Simulation summary

Compound  Symmetry  Case  Functional  Remark  Result
aqueous oxidation of the Si-As bond of SiH2(OH)-AsH2 (a cluster model of arsenic-doped silicon) by peracetic acid  -  3 additional explicit water molecules, 1 M etchant, stepwise oxidation  ωB97M-V/SMD//B3LYP-D4  this method missed its lab check; B3LYP-D4 and ωB97M-V disagree, so the saddle may be misplaced  activation free energy at 25 °C (largest rise from the reactants or any earlier minimum) 93.5 kJ mol⁻¹; log10 of the per-bond transition state theory rate in s⁻¹ at 25 °C in 1 M etchant -3.6; log10 k_Eyring (second order, per bond, k in L mol⁻¹ s⁻¹, dilute limit, 25 °C) -3.6
InP  -  V_P, net charge +1 e  HSE06 (partly with r2SCAN force constants) + T-matrix  not checked against measurements; the defect's scattering is probably a little low; a weak resonance can come from the cell's size; a lower structure may have been missed; this charge state may not be the stable one  resonant frequency of phonon–defect scattering 1.1 THz
an isolated pair of neutral O and Pb atoms  -  lowest electronic state found  scalar-relativistic r2SCAN  -  highest occupied molecular orbital (HOMO) energy at r = 0.5 Å -3.46 eV; highest occupied molecular orbital (HOMO) energy at r = 0.6 Å -3.49 eV; highest occupied molecular orbital (HOMO) energy at r = 0.7 Å -2.49 eV; highest occupied molecular orbital (HOMO) energy at r = 0.8 Å -2.81 eV; highest occupied molecular orbital (HOMO) energy at r = 0.9 Å -2.97 eV; highest occupied molecular orbital (HOMO) energy at r = 1 Å -3.09 eV
COI₂ → CI₂ + O (gas phase)  -  -  B2GP-PLYP-D3(BJ)//ωB97X-D3(BJ)  not checked against measurements  BDE at 0 K 7.35 eV
Ge:Ga (Fd-3m, 3.12 at.% substitutional, N_Ga = 1.4×10²¹ cm⁻³)  -  periodic arrangement of neutral dopant atoms, undoped bulk r2SCAN cell dimensions, without spin-orbit coupling, E_CBM evaluated at L  r²SCAN  not checked against measurements  VBM position above E_F 0.483 eV; depth of the Fermi level below the CBM 0.903 eV
TaN  #187  WC prototype, [2-1-10] tensile loading, all other stresses zero  r²SCAN  -  dilatation at 15% applied strain in tension 8.8 %; dilatation at 17.5% applied strain in tension 10.2 %; dilatation at 20% applied strain in tension 11.5 %; dilatation at 22.5% applied strain in tension 12.5 %; dilatation at 25% applied strain in tension 13.1 %; dilatation at 27.5% applied strain in tension 13.8 %
reaction Ti(N(CH3)2)2(NH2)* → Ti(N(CH3)2)2(NH)* + H* on N/Ti-terminated TiN(100)  -  -  optB88-vdW//rev-vdW-DF2  the same calculation in rev-vdW-DF2 missed its lab check  E_TS − E_IS, with the adsorbed reactant as initial state 0.97 eV
free-standing (011) slab of monoclinic (P21/c) HfO₂ with 8 cation layers  -  HF coverage of 1 per 37 Å² on each side  r2SCAN on r2SCAN+rVV10 geometries  not checked against measurements; sensitive to the arrangement of H  absolute vacuum-level difference between the two surfaces 0.00 eV